Calculated properties

crystal; space group; system; method; net spin on all the Be atoms [electrons]; net spin on all the O atoms [electrons]; net spin on all the Si atoms [electrons]
alpha-quartz SiO2; #154; Be(Si), defect charge -1, electron spin 1/2, point symmetry ~C1; DD-PBE0 on HSE06 geometries; -0.01; 1.01; 0.00